Calculated properties

1. amorphous SiO2 with 4.1 OH per nm², HfCl4 adsorbed on a full inhibitor layer of butanoic acid (bound by nPrCOOH + OH* → C4H7O2* + H2O; 3.4 per nm²), less one molecule per cell,, 1.45 nm² cell: transition-state theory on HSE06-D3(BJ)//r2SCAN+rVV10 (remark: not checked against measurements; one patch of a glass that a learned potential made; the slab has a lower form; with estimated vibrations) molecular desorption activation energy from the local Arrhenius slope at 250 °C 1.80 eV, log10 of the molecular desorption rate constant in s⁻¹ at 150 °C -3.4, log10 of the molecular desorption rate constant in s⁻¹ at 250 °C 0.7, log10 of the molecular desorption rate constant in s⁻¹ at 350 °C 3.5
2. adsorbate-free α-Al2O3(0001), ordered monolayer of the phosphonic acid C12H24F3O3P (R-PO(OH)2 → RPO3H* + H*, R = 12,12,12-trifluorododecyl, H* on a surface anion), 3.83 molecules per nm², 3 per cell: r2SCAN+rVV10 on rev-vdW-DF2 geometries (remark: this kind of calculation missed its lab check; such changes were mostly too negative; includes a rearrangement of the surface) coating-induced work function change Δφ from the vacuum level shift under flat-band conditions 0.61 eV
3. Si, Re interstitial defect (Re_i), net spin 1 μB at charge 0 and 2 μB at charge -1: HISS (remark: the spin is unsure; such values missed their lab check) vertical photoionization energy for electron emission from charge state -1 0.08 eV, vertical optical emission energy, defect to valence band, charge -1 before capture 1.34 eV, vertical absorption energy for exciting a valence band electron to the defect at charge 0 1.39 eV
4. amorphous indium gallium zinc oxide with an atomic ratio of In:Ga:Zn = 3:1:2, Ga atom (bonded to 4 O at 1.84 to 1.89 Å), defect-free, quenched sample 2: DFT (r2SCAN) (remark: such values missed their lab check; a learned potential made the glass) ⁷¹Ga NMR quadrupolar coupling parameter C_Q 27.6 MHz, asymmetry parameter η of the electric field gradient tensor 0.11
5. Ru(Me-amd)2(CO) adsorbed on Ru(10-15), Me-amd: N,N'-dimethylacetamidinate: rev-vdW-DF2 (remark: some starts fell apart, so it may be short-lived) q_Bader(ads) -0.81 e, work function change upon adsorption at one adsorbate per 1.69 nm² -1.10 eV, highest harmonic vibrational frequency of the adsorbate 3061 cm⁻¹
6. unpassivated β-Si3N4(0001), reaction Hf(NMe2)4 → Hf(NMe2)3* + NMe2* (dissociative adsorption), 1.50 nm² cell: ωB97M-V//r2SCAN+rVV10 (remark: not checked against measurements; other bonds change too) reaction energy relative to the separated reactants -6.21 eV
7. CHOH* → HCO* + H* on N/Ti-terminated TiN(100): rev-vdW-DF2 breaking O-H bond distance at the TS 1.25 Å, imaginary frequency of the transition state (magnitude, rigid slab) 1311 cm⁻¹, Bader charge on the adsorbate in the transition state (net) -0.14 e, ZPVE correction to the forward barrier height -0.13 eV
8. a-InGaZnO4 cooled at a rate of 270 × 10¹² K/s, O atom (bonded to 2 In and 2 Zn; to 2 In and 1 Zn without the defect; 2.73 Å from the defect) at an O vacancy holding one H (charge -1; as H on metal; the missing O was bonded to 1 In, 1 Ga and 1 Zn; nearest metals Zn at 1.6 Å, In at 2.0 Å, Ga at 2.5 Å, Zn at 3.1 Å and Zn at 3.5 Å): HSE06 on r2SCAN geometries (remark: such values missed their lab check; a learned potential made the glass; it may ionize in a larger cell; metals trap two of the electrons, and in HSE06 such forms are almost never as stable as charge +1; includes a lasting rearrangement of the glass) electric quadrupole coupling constant C_Q of the O-17 nucleus 1.18 MHz